Simulation summary

DFT-r2SCAN run on ordered Ga0.8Al0.2As (Imm2, no. 44), (100) surface, 6.0 Å film finished: average nearest-neighbor distance ⟨d_NN⟩ = 2.439 angstrom, distance between the top and bottom atomic planes of the slab = 4.477 angstrom, shortest interatomic distance = 2.424 angstrom
DFT-r2SCAN run on AgSr2 (Pnma, no. 62), (001) surface, 11.1 Å film finished: average nearest-neighbor distance ⟨d_NN⟩ = 3.312 angstrom, distance between the top and bottom atomic planes of the slab = 10.31 angstrom, shortest interatomic distance = 3.246 angstrom
DFT-PBEsol run on Co3NiPd (Cmcm, no. 63), (001) surface, 8.1 Å film finished: average nearest-neighbor distance ⟨d_NN⟩ = 2.411 angstrom, distance between the top and bottom atomic planes of the slab = 6.541 angstrom, shortest interatomic distance = 2.360 angstrom
DFT-PBEsol run on Pt3SSe3Te2 (Cm, no. 8), (010) surface, 7.8 Å film finished: average nearest-neighbor distance ⟨d_NN⟩ = 2.430 angstrom, distance between the top and bottom atomic planes of the slab = 6.439 angstrom, shortest interatomic distance = 2.253 angstrom
DFT-HSE06 run on BaInO5Ta (C2/c, no. 15), (110) surface, 11.0 Å film finished: average nearest-neighbor distance ⟨d_NN⟩ = 2.031 angstrom, distance between the top and bottom atomic planes of the slab = 9.100 angstrom, shortest interatomic distance = 1.816 angstrom
DFT-r2SCAN run on LaPtGa2 (Cmcm), (001) surface, 8.6 Å film finished: average nearest-neighbor distance ⟨d_NN⟩ = 2.664 angstrom, distance between the top and bottom atomic planes of the slab = 6.626 angstrom, shortest interatomic distance = 2.451 angstrom
DFT-r2SCAN run on GeN4Si2 (P21/m, no. 11), (010) surface, 5.9 Å film finished: average nearest-neighbor distance ⟨d_NN⟩ = 1.683 angstrom, distance between the top and bottom atomic planes of the slab = 4.911 angstrom, shortest interatomic distance = 1.602 angstrom
DFT-HSE06 run on BaFS (C2/m, no. 12), (100) surface, 8.8 Å film finished: average nearest-neighbor distance ⟨d_NN⟩ = 2.378 angstrom, distance between the top and bottom atomic planes of the slab = 7.648 angstrom, shortest interatomic distance = 2.073 angstrom
DFT-PBEsol run on W3MoC4, (100) film, about 7 Å thick ({11-20} on the underlying hexagonal axes), with Nb for the outermost Mo finished: average nearest-neighbor distance ⟨d_NN⟩ = 2.108 angstrom, thickness d from the bottommost to the topmost atom = 5.846 angstrom, distance from a substituted site to the nearest host atom in the film = 2.081 angstrom
DFT-HSE06 run on ordered Hg0.4Zn0.6S (Imm2, no. 44), (100) surface, 5.9 Å film finished: average nearest-neighbor distance ⟨d_NN⟩ = 2.331 angstrom, distance between the top and bottom atomic planes of the slab = 4.447 angstrom, shortest interatomic distance = 2.268 angstrom
DFT-r2SCAN run on AlCoNbNi (F-43m, no. 216), (110) surface, 10.4 Å film (remark: doubtful) finished: average nearest-neighbor distance ⟨d_NN⟩ = 2.513 angstrom, distance between the top and bottom atomic planes of the slab = 8.474 angstrom, shortest interatomic distance = 2.433 angstrom
DFT-r2SCAN run on C4Hf2NbTi (R3m, no. 160), (11-20) surface, 8.0 Å film finished: average nearest-neighbor distance ⟨d_NN⟩ = 2.156 angstrom, distance between the top and bottom atomic planes of the slab = 6.465 angstrom, shortest interatomic distance = 2.049 angstrom
DFT-r2SCAN run on Hf2NbC3 (I4/mmm), (001) surface, 6.8 Å film finished: average nearest-neighbor distance ⟨d_NN⟩ = 2.230 angstrom, distance between the top and bottom atomic planes of the slab = 4.548 angstrom, shortest interatomic distance = 2.186 angstrom
DFT-r2SCAN run on NbRu2Zr (Fm-3m, no. 225), (110) surface, 9.0 Å film finished: average nearest-neighbor distance ⟨d_NN⟩ = 2.663 angstrom, distance between the top and bottom atomic planes of the slab = 7.230 angstrom, shortest interatomic distance = 2.552 angstrom
DFT-r2SCAN run on Sr4Bi2O (I4mm), (100) surface, 9.9 Å film finished: average nearest-neighbor distance ⟨d_NN⟩ = 2.823 angstrom, distance between the top and bottom atomic planes of the slab = 7.994 angstrom, shortest interatomic distance = 2.441 angstrom
DFT-r2SCAN run on Sn3Yb (Pm-3m, no. 221), (111) surface, 5.3 Å film finished: average nearest-neighbor distance ⟨d_NN⟩ = 3.226 angstrom, distance between the top and bottom atomic planes of the slab = 2.941 angstrom, shortest interatomic distance = 3.196 angstrom
DFT-r2SCAN run on As2BaSc2 (I4/mmm, no. 139), (101) surface, 8.3 Å film finished: average nearest-neighbor distance ⟨d_NN⟩ = 2.822 angstrom, distance between the top and bottom atomic planes of the slab = 6.964 angstrom, shortest interatomic distance = 2.609 angstrom
DFT-HSE06 run on BeHg3S4 (I-42m, no. 121), (100) surface, 11.2 Å film finished: average nearest-neighbor distance ⟨d_NN⟩ = 2.243 angstrom, distance between the top and bottom atomic planes of the slab = 11.56 angstrom, shortest interatomic distance = 2.038 angstrom
DFT-r2SCAN run on CoIrNi2Sc4 (R-3m, no. 166), (11-20) surface, 8.9 Å film finished: average nearest-neighbor distance ⟨d_NN⟩ = 2.614 angstrom, distance between the top and bottom atomic planes of the slab = 6.822 angstrom, shortest interatomic distance = 2.498 angstrom
DFT-PBEsol run on alpha-Co (P63/mmc, no. 194), (0001) surface, 9.9 Å film finished: average nearest-neighbor distance ⟨d_NN⟩ = 2.401 angstrom, distance between the top and bottom atomic planes of the slab = 7.841 angstrom, shortest interatomic distance = 2.390 angstrom
DFT-PBEsol run on AlCo6Fe5 (Immm, no. 71), (001) surface, 6.0 Å film finished: average nearest-neighbor distance ⟨d_NN⟩ = 2.396 angstrom, distance between the top and bottom atomic planes of the slab = 4.009 angstrom, shortest interatomic distance = 2.370 angstrom
DFT-r2SCAN run on CoGeHf (Pnma, no. 62), (100) surface, 9.6 Å film finished: average nearest-neighbor distance ⟨d_NN⟩ = 2.420 angstrom, distance between the top and bottom atomic planes of the slab = 9.387 angstrom, shortest interatomic distance = 2.265 angstrom
DFT-r2SCAN run on AlP3 (R-3m), (10-11) surface, 10.2 Å film finished: average nearest-neighbor distance ⟨d_NN⟩ = 2.263 angstrom, distance between the top and bottom atomic planes of the slab = 7.521 angstrom, shortest interatomic distance = 2.190 angstrom
DFT-PBEsol run on Ti3Sb (Pm-3m), (311) surface, 12.4 Å film finished: average nearest-neighbor distance ⟨d_NN⟩ = 2.767 angstrom, distance between the top and bottom atomic planes of the slab = 11.07 angstrom, shortest interatomic distance = 2.684 angstrom